Compound, Symmetry, Functional, Result, measured
orthorhombic WSiC2, No. 26, vdW-DF3-opt2, DOS within ~0.2 eV of E_F 0.314 states/eV per atom, -
wurtzite AlN, P63mc, hybrid DFT (HSE06), calculated VBM–CBM gap 5.6 eV, "band gap 6.2 eV (wurtzite, 300 K, direct)"